Simulation summary

Crystal; Space group; Case; Method; Remark; Specific surface energy [J/m²]
AuBi2Te; R-3m; (11-20) surface, 6.3 Å film; PET-OMat-S (machine-learned potential); -; 0.30
RuCo2Al3; P4/mmm; (110) surface, 8.2 Å film; r2SCAN; doubtful: the cells may be in different spin or electronic states, so their differences needn't come from the stated change; 2.43